Calculated properties

Q: What does rev-vdW-DF2 give for SnBi4Te7 (tin bismuth telluride) in P-3m1, trigonal?
A: The cell volume per atom is 34.3 Å^3/atom.

Q: What does PBEsol give for WSiC2 in P3m1, trigonal?
A: The softest optical mode frequency at q = 0 (negative if unstable) is 146.6 cm-1.

Q: What does MACE-MPA-0+D3(BJ) (machine-learned potential) give for AsSbSeTe2 in R3m, rhombohedral?
A: The softest optical mode frequency at q = 0 (negative if unstable) is 57.23 cm-1.

Task: estimate the PBE result for Sc2AlN3 (scandium aluminum nitride) in P-3m1, trigonal.
Answer: Voigt–Reuss–Hill shear modulus 143.9 GPa, VRH-averaged elastic modulus E 351.8 GPa, single-crystal elastic constant C11 423.8 GPa, single-crystal elastic constant C12 120.2 GPa and single-crystal elastic constant C13 87.20 GPa

Q: What does PBE give for MgCd2ZnTe4 in I-4 (+1% biaxial strain in the (001) plane, other dimensions held)?
A: The harmonic average of the effective mass of holes over crystal directions is 0.217 m₀, the strain-induced change in total energy is 1.383 meV/atom and the mean in-plane stress (negative in compression) is 0.762 GPa.

Task: estimate the LDA result for Sr4In2PN in Amm2, orthorhombic.
Answer: theoretical VBM–CBM gap 0.00 eV

Task: estimate the vdW-DF-cx result for CoRu intermetallic in Cmmm, orthorhombic (external pressure of 6 GPa).
Answer: theoretical VBM–CBM gap 0.00 eV

Task: estimate the PBEsol result for TiMoAgCu2 intermetallic in I4mm, tetragonal.
Answer: theoretical VBM–CBM gap 0.00 eV

Q: What does PBEsol give for ZrSn2N4 in Pm?
A: The mass per unit volume is 5.593 g/cm³, the nearest-neighbor distance averaged over all atoms is 2.044 Å, the cell parameter a is 8.438 Å, the b-axis length is 3.474 Å, the cell length c is 8.762 Å and the β (conventional cell) is 117.2 degrees.

Q: What does MACE-MPA-0 (machine-learned potential) give for GaAlO3 (gallium aluminum oxide) in Pm-3m, cubic?
A: The softest optical mode frequency at q = 0 (negative if unstable) is -192.1 cm-1.

Task: estimate the r2SCAN result for Pb3Si7 (lead silicide) in I-4m2, tetragonal.
Answer: mass per unit volume 5.306 g/cm³, nearest-neighbor distance averaged over all atoms 2.523 Å, cell parameter a 3.780 Å, cell length c 35.85 Å and mean distance d_avg of the 4 nearest atoms from the Pb site 3.185 Å

Q: What does PET-OMat-S (machine-learned potential) give for Si4CGe3 in Amm2, orthorhombic (-0.8% uniaxial strain parallel to [010])?
A: The cell volume per atom is 18.5 Å^3/atom.